{"formula": "amorphous InGaZnO_x (In/Ga/Zn molar ratio 1/1/4)", "case": "metal atom (of those within 4 Å) whose 1s level changes most at interstitial H (charge +1)", "xc": "r2SCAN ΔSCF", "remark": "not checked against measurements; a learned potential made the glass; some sites include a lasting rearrangement of the glass", "Ga 2p XPS BE shift variability between sites where the probed atom is Ga (1 SD, n = 4) [eV]": 0.23, "Zn 2p XPS BE shift variability between sites where the probed atom is Zn (1 SD, n = 14) [eV]": 0.37}
{"formula": "bond-breaking step that turns adsorbed SiClI into adsorbed SiI plus chlorine adatom on Co/Si-terminated CoSi2(110)", "xc": "RPBE//rev-vdW-DF2", "remark": "not checked against measurements", "reaction energy E_rxn, non-interacting separate adsorbates [eV]": -0.35}
{"formula": "interstitial O near the interface of amorphous La2O3 on amorphous SiO2", "case": "5.3 Å into the amorphous La2O3 from interface 1, bonded to 3 La + 1 O at charge +2, bonded to 4 La at charge -2", "xc": "HSE06", "remark": "one site in one model; a metastable level; this method missed its lab check; includes rebonding", "mass-weighted displacement ΔQ between charge states +2 and +1 [amu^½ Å]": 16.9}
{"formula": "amorphous AlOF", "case": "ligand transfer F* + Zn(C2H5)2 → C2H5* + ZnF(C2H5), which hands C2H5 to a top Al atom (originally bonded to 4 F and 2 O), 1.39 nm² cell", "xc": "HSE06-D3(BJ)//r2SCAN+rVV10", "remark": "not checked against measurements; one site of one small amorphous model; the ligand ends on another atom; the starting site has a lower form", "reaction energy from the most stable bound state found to the separated products [eV]": 2.33}